Computed values

PBEsol run on GeHfO4 (Pmn2_1), using the HfTiO4 cell parameters finished: mean NN distance = 1.856 angstrom, average nearest-neighbor distance at the 5-coordinate Ge site = 1.883 angstrom
LDA run on GeO6SnZn2 (R3), (0001) biaxial strain, ε = +1.2% finished: calculated direct band gap = 2.016 eV
SCAN run on ClCuGaP (I2_12_12_1) finished: calculated direct band gap = 1.226 eV
PBEsol run on Cd2MgSe3 (Imm2) (remark: doubtful) finished: static k value = 9
PBE+U run on AgF9MnTl4 (Pmc2_1) finished: cell volume per atom = 19 Å3/atom
PBE run on Ti3W3Al2C4 (P-3m1) finished: formation energy per atom = -0.5 eV per atom
vdW-DF-C09 run on CoFe7Ni5Pd (P4mm), (001) biaxial strain, ε = -1.5% finished: net spin moment = 1.6 μ_B/atom
PBE run on GeMn5NiSn (Amm2), ε_[001] = -1%, uniaxial finished: N(E) within ~0.2 eV of E_F = 0.827 states/eV per atom, spin polarization near the Fermi level = 8.61 %, largest atomic spin magnetic moment = 2.017 μB, elastic strain energy = 0.906 meV/atom, uniaxial normal stress (compression negative) = -2.197 GPa
PBEsol run on In5P3As2 (R3m), +2.4% biaxial strain in the (0001) plane finished: cell volume per atom = 27 Å3/atom
PBEsol run on SrTi2ZrO6 (P4/mmm) finished: N(E) within ~0.2 eV of E_F = 0.470 states/eV per atom
PET-OMAD-S (machine-learned potential) run on AlGa2P3 (C222) finished: cell volume per atom = 20 Å3/atom
PBE+D3(BJ) run on beta-Ge3N4 (P63/m) finished: conduction-band effective mass = 0.24 m_e
HSE06@PBE run on Al6O12SrZr (C2), (100) biaxial strain, ε = -2% finished: calculated direct band gap = 5.727 eV
PBEsol+U run on Cu2GaInO4 (P-3m1) (remark: doubtful) finished: directionally averaged hole effective mass (harmonic mean) = 2.085 m_e
r2SCAN+rVV10 run on Ge4SSeTe2 (Pm), (001) biaxial strain, ε = -2.4% finished: unit-cell edge length a = 4.528 angstrom, b = 3.833 angstrom, length of lattice vector c = 11.30 angstrom, theoretical density = 5.562 g cm⁻³, mean NN distance = 2.582 angstrom, shortest Te–neighbor distance in the first coordination shell = 2.703 angstrom
HSE06@PBE run on F2Ge2O (C2/m), (001) biaxial strain, ε = -0.5% finished: calculated direct band gap = 4.292 eV
PBE+U run on Cs2Mn3SiF12 (R-3m) finished: unit-cell edge length a = 7.589 angstrom, length of lattice vector c = 18.50 angstrom
LDA run on rhombohedral KNbO3, (0001) biaxial strain, ε = +2% finished: calculated direct band gap = 2.979 eV
PBEsol run on Ba2NbO6V (P4/mmm) finished: N(E) within ~0.2 eV of E_F = 0.289 states/eV per atom, spin polarization near the Fermi level = 38.93 %
PBEsol+SOC run on TaNbN2 (P-6m2), +2.4% biaxial strain in the (10-10) plane finished: N(E) within ~0.2 eV of E_F = 0.190 states/eV per atom, mean magnitude of the group velocity on the Fermi surface = 4.115 10⁵ m/s
PBE run on AgCrSSe (R3m), 6 GPa finished: unit-cell edge length a = 3.534 angstrom, length of lattice vector c = 20.55 angstrom, theoretical density = 6.069 g cm⁻³, mean NN distance = 2.403 angstrom, shortest Se–neighbor distance in the first coordination shell = 2.514 angstrom, largest Se–ligand distance in the first coordination shell = 2.735 angstrom
PET-OMat-S+D3(BJ) (machine-learned potential) run on 1T-HfS2 (P-3m1), ε_[11-20] = -1%, uniaxial finished: wavenumber of the lowest-lying optical phonon at the Brillouin zone centre (negative if imaginary) = 139.7 cm⁻¹
r2SCAN run on MoO12W3 (Pmm2), ε_[010] = -1.5%, uniaxial finished: calculated band gap = 0.7 eV
HSE06@PBE run on O2Si (C222_1) finished: calculated band gap = 7.5 eV [measured: O2Si (phase not stated): band gap = 9.0 eV (indirect)]